r2SCAN run on CoSn6Sb (space group C2/m) finished: formation enthalpy = 0.13 eV/atom
r2SCAN+rVV10 run on Cs2LiTaSe4 (space group Fddd) finished: Cs 5p orbital occupancy per atom = 6.0, cesium 5p band centre (filled states only, valence band top at zero) = -7.68 eV, Ta 5d orbital occupancy per atom = 3.7, Se 4p orbital occupancy per atom = 4.8, selenium 4p band centre (filled states only, valence band top at zero) = -1.47 eV
r2SCAN run on Cr2BeB2 (space group P4/mbm) finished: volume = 8.2 Å3/atom
r2SCAN+rVV10 run on Sn2SeI2 (space group R-3m) finished: electron effective mass mn* (density of states) = 0.29 m_e, effective density of states in the conduction band at 300 K = 3.8e+18 per cm³, E_CB2 − E_CB1 = 0.73 eV, hole effective mass = 0.26 m_e, hole density-of-states effective mass = 0.26 m_e, valence band effective density of states Nv at 300 K = 3.2e+18 per cm³